crystal & symmetry & case & theory & remark & result \\
\hline
wurtzite ZnO & P63mc & +0.5% uniaxial strain along [0001] & PBE & - & energy relative to the unstrained cell 0.111 meV/atom; uniaxial stress, positive in tension 0.706 GPa \\
B$_{2}$N$_{3}$Sc & Amm2, #38 & - & revPBE & doubtful: it includes the strain energy of another functional's geometry & energy of formation -0.91 eV/atom \\